DFT results

## Ca3Zn (Cmcm)
TM results
density of states within about 0.4 eV of the Fermi level: 1.058 states/eV per atom

## Mg2PdIn (P4/mmm)
HSE06 results
remark: doubtful: it includes the strain energy of another functional's geometry
energy of mixing from Pd3In and Mg3In in the Pm-3m structure: -199.0 meV/atom

## Zr$_{2}$TaRh intermetallic (P4/mmm, #123), (110) surface, 4.6 Å film
vdW-DF3-opt2 results
density of states within about 0.2 eV of the Fermi level: 1.127 states/eV per atom

## ferberite (FeWO$_{4}$) (P2/c, #13), (001) surface, 7.4 Å film
HSE06 results
ionization energy: 6.87 eV

## Pt$_{3}$Se$_{4}$Te$_{2}$, indium at the platinum position (next to 3 Se and 3 Te) in a sheet, 1 in 9
TM results
remark: doubtful
work function: 5.03 eV

## TaVMnOs intermetallic (I4/mmm, #139)
r2SCAN results
energy of formation: -0.22 eV/atom

## rubidium potassium niobium oxide (Rb$_{2}$KNbO$_{4}$) (I-42m, #121), calcium at the potassium position, 1 in 4
sX-LDA results
calculated widest gap near the Fermi level: 3.896 eV
calculated gap between filled and empty levels: 0.000 eV

## dysprosium silver telluride (DyAgTe$_{2}$) (P-42$_{1}$m, #113)
r2SCAN results
volume: 30.2 Å³/atom

## CsCaHCl2 (P4/mmm)
LDA results
calculated band gap: 3.10 eV

## scandium titanium nitride (ScTiN) (Pnma, #62), (100) surface, 8.0 Å film
PBEsol results
remark: doubtful: the cells may differ in a second way, such as a distortion that only some of them made, so their differences needn't come from the stated change
work function: 3.28 eV

## Ba$_{2}$ZnCdO$_{2}$S$_{2}$ (Cm, #8)
PBEsol results
energy of formation: -1.75 eV/atom

## Ca$_{2}$SF$_{2}$, (11-20)-oriented film, about 10 Å thick (on the ordered crystal's own axes), with Sr for the outermost Ca
PBEsol results
calculated smallest direct gap: 2.876 eV

## sodium zirconium sulfide (NaZrS$_{2}$) (R-3m, #166)
LDA results
density of states within about 0.2 eV of the Fermi level: 0.422 states/eV per atom
mean Fermi velocity: 4.860 10⁵ m/s

## LuCuAl intermetallic (P-62m, #189), (10-10) surface, 6.0 Å film
r²SCAN+SOC results
remark: doubtful
density of states within about 0.2 eV of the Fermi level: 0.864 states/eV per atom

## palladium gold selenide (Pd$_{2}$AuSe$_{3}$) (P-3m1, #164), neutral native palladium interstitial, 36-atom cell, from the pure elements
optB88-vdW results
remark: doubtful: it includes the strain energy of another functional's geometry
defect formation energy: 0.00 eV

## In$_{3}$PSb$_{2}$ (Cm, #8), (010) surface, 20.1 Å film
HSE12s results
calculated smallest direct gap: 0.801 eV